DFT results

According to DFT-r2SCAN, diffusion of Pd along the fcc Rh Σ5 (310)[001] symmetric tilt GB (remark: this method missed its lab check; may depend on the cell's width) has an activation energy for migration of the Pd interstitial or interstitialcy along [001] of 0.62 eV and an activation energy for migration of the Pd interstitial or interstitialcy along [1-30] of 0.69 eV.